First-principles data

bare Si0.5Ge0.5(100)-p(2×2) with asymmetric dimers, one impact of a neutral 50 eV Ar atom, incident along the normal, aimed at a point 0.1 Å from the highest atom, which is Ge, on a line that passes 0.09 Å from Ge at the top and 1.84 Å from Ge 1.7 Å below the top, slab at 0 K
functional: r2SCAN molecular dynamics
remark: not checked against measurements; the slab is thin for this impact; one trajectory, not a mean
exit angle of the Ge ejected from the back (from the normal, the lower of its 2 distinct values): 28 degrees
exit angle of the Ge ejected from the back (from the normal, the higher of its 2 distinct values): 49 degrees